According to HSE06, O6 Sn1 Sr1 Te1 (#149) has a calculated bandgap energy of 4.68 eV.

According to r2SCAN, Ba1 Ca1 (#166) has a density of states within about 0.4 eV of the Fermi energy of 1.399 states/eV per atom.

At the PBEsol level, O_N (site 4 of 4) in Ga1 N6 Sc4 Y1 (#10) (1 out of 12) shows an energy of substitution of -2.88 eV.

According to r2SCAN, Ca3 Mg1 O3 S1 (#38) has a hole eff. mass (directional harmonic avg.) of 0.754 mₑ.